First-principles data

simple cubic As / WC / bulk modulus K: 86 GPa; vs observed: As (R-3m): bulk modulus 59 GPa
ordered Sc0.5In0.5N (R-3m) / PBE / bulk modulus K: 179 GPa